DFT results

AgCd2InSe4 (I-42m) (temperature: 300, grain: 20) was studied in Boltzmann equation in r2SCAN+rVV10, where its average lattice thermal conductivity at 300 K from the Boltzmann transport equation with r2SCAN equals 1.40 W/m-K, its 300 K lattice thermal conductivity (LTC) in the lowest-κ direction from r2SCAN Boltzmann transport calculations equals 1.38 W/m-K, its κph anisotropy ratio (max/min, 300 K, r2SCAN-BTE) equals 1.04, its r2SCAN BTE mode-averaged phonon linewidth normalized by frequency at 300 K equals 3.65 %, its proportion of κL due to wave-like phonon tunnelling at 300 K (Boltzmann equation, r2SCAN) equals 8.17 % and its mean phonon thermal conductivity κph at 300 K and 20 nm grain size calculated using r2SCAN with van der Waals corrections equals 0.701 W/m-K.
GeSc2Te4 (C2/m) (temperature: 300) was studied in Boltzmann equation in r2SCAN+rVV10, where its average lattice thermal conductivity at 300 K from the Boltzmann transport equation with r2SCAN equals 1.45 W/m-K, its 300 K lattice thermal conductivity (LTC) in the lowest-κ direction from r2SCAN Boltzmann transport calculations equals 1.06 W/m-K, its κph anisotropy ratio (max/min, 300 K, r2SCAN-BTE) equals 1.80, its r2SCAN BTE mode-averaged phonon linewidth normalized by frequency at 300 K equals 4.14 % and its proportion of κL due to wave-like phonon tunnelling at 300 K (Boltzmann equation, r2SCAN) equals 12.07 %.
Within Boltzmann equation in r2SCAN+rVV10, Cl4MnNa (P2/c) (temperature: 300) (remark: without scattering by spins) is found to have an average lattice thermal conductivity at 300 K from the Boltzmann transport equation with r2SCAN of 0.84 W/m-K, a 300 K lattice thermal conductivity (LTC) in the lowest-κ direction from r2SCAN Boltzmann transport calculations of 0.66 W/m-K and a lattice thermal conductivity anisotropy κ_max/κ_min at 300 K (dispersion-corrected r2SCAN) of 1.74.
Bi2ScS4Br (P21/m) (temperature: 300) was studied in Boltzmann equation in r2SCAN+rVV10, where its average lattice thermal conductivity at 300 K from the Boltzmann transport equation with r2SCAN equals 1.27 W/m-K, its r2SCAN+vdW average phonon linewidth-to-frequency ratio at 300 K equals 2.6 % and its relative coherence contribution to the lattice thermal conductivity at 300 K (dispersion-corrected r2SCAN) equals 15.9 %.
Mg3SeTe2 (Cmc21) (temperature: 300) was studied in Boltzmann equation in r2SCAN+rVV10, where its average lattice thermal conductivity at 300 K from the Boltzmann transport equation with r2SCAN equals 7.68 W/m-K, its 300 K lattice thermal conductivity (LTC) in the lowest-κ direction from r2SCAN Boltzmann transport calculations equals 6.97 W/m-K, its κph anisotropy ratio (max/min, 300 K, r2SCAN-BTE) equals 1.26, its r2SCAN BTE mode-averaged phonon linewidth normalized by frequency at 300 K equals 0.83 % and its proportion of κL due to wave-like phonon tunnelling at 300 K (Boltzmann equation, r2SCAN) equals 1.06 %.
Within Boltzmann equation in r2SCAN+rVV10, ordered InSe0.75S0.25 (Cm) (temperature: 300) is found to have an average lattice thermal conductivity at 300 K from the Boltzmann transport equation with r2SCAN of 7.19 W/m-K, a 300 K lattice thermal conductivity (LTC) in the lowest-κ direction from r2SCAN Boltzmann transport calculations of 1.48 W/m-K, a κph anisotropy ratio (max/min, 300 K, r2SCAN-BTE) of 7.24, a r2SCAN BTE mode-averaged phonon linewidth normalized by frequency at 300 K of 0.90 % and a proportion of κL due to wave-like phonon tunnelling at 300 K (Boltzmann equation, r2SCAN) of 1.00 %.
Cl2NTb2 (P-3m1) was studied in Boltzmann equation in r2SCAN+D4 (remark: without scattering by electrons; metallic, and in good metals electrons carry most of the heat; the lattice part leaves out scattering by electrons, so may be too high), where its average lattice thermal conductivity at 300 K from the Boltzmann transport equation with r2SCAN equals 12.18 W/m-K.
Within Boltzmann equation in r2SCAN, kesterite-type Cu2SiTe4Zn (temperature: 300) is found to have an average lattice thermal conductivity at 300 K from the Boltzmann transport equation with r2SCAN of 7.82 W/m-K, a 300 K lattice thermal conductivity (LTC) in the lowest-κ direction from r2SCAN Boltzmann transport calculations of 7.73 W/m-K, a κph anisotropy ratio (max/min, 300 K, r2SCAN-BTE) of 1.02, a r2SCAN BTE mode-averaged phonon linewidth normalized by frequency at 300 K of 1.13 % and a proportion of κL due to wave-like phonon tunnelling at 300 K (Boltzmann equation, r2SCAN) of 1.04 %.
Y2PtSe (P63/mmc) (temperature: 300) was studied in Boltzmann equation in r2SCAN (remark: without scattering by electrons; metallic, and in good metals electrons carry most of the heat; the lattice part leaves out scattering by electrons, so may be too high), where its average lattice thermal conductivity at 300 K from the Boltzmann transport equation with r2SCAN equals 3.94 W/m-K, its 300 K lattice thermal conductivity (LTC) in the lowest-κ direction from r2SCAN Boltzmann transport calculations equals 3.80 W/m-K and its κph anisotropy ratio (max/min, 300 K, r2SCAN-BTE) equals 1.11.
Within Boltzmann equation in r2SCAN+rVV10, CuHg2InSe4 (I-42m) (temperature: 300, grain: 20) (remark: without scattering by electrons) is found to have an average lattice thermal conductivity at 300 K from the Boltzmann transport equation with r2SCAN of 1.02 W/m-K, a 300 K lattice thermal conductivity (LTC) in the lowest-κ direction from r2SCAN Boltzmann transport calculations of 0.74 W/m-K, a κph anisotropy ratio (max/min, 300 K, r2SCAN-BTE) of 1.58 and a mean phonon thermal conductivity κph at 300 K and 20 nm grain size calculated using r2SCAN with van der Waals corrections of 0.623 W/m-K.
Ag2MgSe4Si (Pc) (temperature: 300) was studied in Boltzmann equation in r2SCAN, where its average lattice thermal conductivity at 300 K from the Boltzmann transport equation with r2SCAN equals 0.43 W/m-K, its 300 K lattice thermal conductivity (LTC) in the lowest-κ direction from r2SCAN Boltzmann transport calculations equals 0.40 W/m-K, its κph anisotropy ratio (max/min, 300 K, r2SCAN-BTE) equals 1.15, its r2SCAN BTE mode-averaged phonon linewidth normalized by frequency at 300 K equals 6.52 % and its proportion of κL due to wave-like phonon tunnelling at 300 K (Boltzmann equation, r2SCAN) equals 35.80 %.
TbSCl (P21/c) (temperature: 300) was studied in Boltzmann equation in r2SCAN+rVV10, where its average lattice thermal conductivity at 300 K from the Boltzmann transport equation with r2SCAN equals 2.81 W/m-K, its lattice thermal conductivity along the least conductive direction at 300 K (dispersion-corrected r2SCAN) equals 2.04 W/m-K, its lattice thermal conductivity anisotropy κ_max/κ_min at 300 K (dispersion-corrected r2SCAN) equals 1.6, its r2SCAN+vdW average phonon linewidth-to-frequency ratio at 300 K equals 2.1 % and its proportion of κL due to wave-like phonon tunnelling at 300 K (Boltzmann equation, r2SCAN) equals 6.00 %.
ordered Mg0.5Hg0.5Te (I-42d) (temperature: 300) was studied in Boltzmann equation in r2SCAN, where its average lattice thermal conductivity at 300 K from the Boltzmann transport equation with r2SCAN equals 0.79 W/m-K, its 300 K lattice thermal conductivity (LTC) in the lowest-κ direction from r2SCAN Boltzmann transport calculations equals 0.79 W/m-K, its κph anisotropy ratio (max/min, 300 K, r2SCAN-BTE) equals 1.01, its r2SCAN BTE mode-averaged phonon linewidth normalized by frequency at 300 K equals 4.41 % and its proportion of κL due to wave-like phonon tunnelling at 300 K (Boltzmann equation, r2SCAN) equals 10.39 %.
AsInSeZn (Pmn21) (temperature: 300) was studied in Boltzmann equation in r2SCAN, where its average lattice thermal conductivity at 300 K from the Boltzmann transport equation with r2SCAN equals 9.92 W/m-K, its 300 K lattice thermal conductivity (LTC) in the lowest-κ direction from r2SCAN Boltzmann transport calculations equals 9.29 W/m-K, its κph anisotropy ratio (max/min, 300 K, r2SCAN-BTE) equals 1.11 and its r2SCAN average phonon linewidth-to-frequency ratio at 300 K equals 1.2 %.
InS3Si (R-3) (temperature: 300) was studied in Boltzmann equation in r2SCAN+rVV10, where its average lattice thermal conductivity at 300 K from the Boltzmann transport equation with r2SCAN equals 5.15 W/m-K, its lattice thermal conductivity along the least conductive direction at 300 K (r2SCAN) equals 2.24 W/m-K, its κph anisotropy ratio (max/min, 300 K, r2SCAN-BTE) equals 2.96, its r2SCAN BTE mode-averaged phonon linewidth normalized by frequency at 300 K equals 1.76 % and its proportion of κL due to wave-like phonon tunnelling at 300 K (Boltzmann equation, r2SCAN) equals 2.83 %.
Within Boltzmann equation in r2SCAN, Mg5O6V (C2/m) (temperature: 300) (remark: without scattering by spins) is found to have an average lattice thermal conductivity at 300 K from the Boltzmann transport equation with r2SCAN of 29.98 W/m-K, a lattice thermal conductivity along the least conductive direction at 300 K (r2SCAN) of 26.59 W/m-K and a κL,max/κL,min (r2SCAN, 300 K) of 1.32.